formula & symmetry & case & theory & remark & result & lab value \\
\hline
orthorhombic In$_{2}$GeO$_{2}$ & Cmcm & - & r2SCAN & - & ΔE$_{f}$ -1.23 eV atom⁻¹ & - \\
monoclinic Ca$_{5}$Nb$_{3}$O$_{12}$ & P2$_{1}$/c & - & r2SCAN & - & bulk elastic modulus 126 GPa & - \\
orthorhombic Cs$_{3}$SrPtBi & Pmn2$_{1}$ & (0 2 1) surface plane & r2SCAN & perhaps lowered by a distortion & surface energy γ 0.27 J/m² & - \\
orthorhombic Na$_{3}$Fe$_{2}$IrAs$_{3}$ & Pmmn & - & r2SCAN & - & bulk elastic modulus 51 GPa & - \\
rhombohedral BaPdO$_{2}$ & R-3 & - & r2SCAN & - & mass density 5.81 g/cc; formation energy ΔE$_{cp}$ relative to the most competing phases 140 meV/atom; E$_{coh}$ 4.63 eV atom⁻¹ & - \\
orthorhombic SrCaAu$_{2}$As$_{2}$ & Pmma & - & r2SCAN+rVV10 & - & mass density 8.01 g/cc; formation energy ΔE$_{cp}$ relative to the most competing phases 10 meV/atom; E$_{coh}$ 3.99 eV atom⁻¹; electronic DOS g(E$_{F}$) 0.03 per eV per atom & - \\
monoclinic Cu$_{2}$Ge$_{2}$O$_{5}$ & Cc & - & r2SCAN & - & ΔE$_{f}$ -1.25 eV atom⁻¹ & - \\
Ru6Si & Amm2 & - & r2SCAN & - & magnetic moment per atom 0.00 Bohr magnetons per atom & - \\
tetragonal TcMn$_{4}$Os$_{5}$ & P4/mmm & - & PBEsol & - & atomic volume 12.9 Å³ per atom & - \\
rhombohedral Ir$_{2}$S$_{3}$ & R-3c & - & r2SCAN+rVV10 & - & ΔE$_{f}$ -0.51 eV atom⁻¹ & Ir2S3 (Pbcn): formation enthalpy -234 kJ/mol \\
trigonal In$_{2}$SeS & P3m1 & - & HSE06 & - & calculated smallest direct gap 1.88 eV & - \\
Hf2Nb2C3 & C2/m & - & r2SCAN & - & calculated energy band gap 0.00 eV & - \\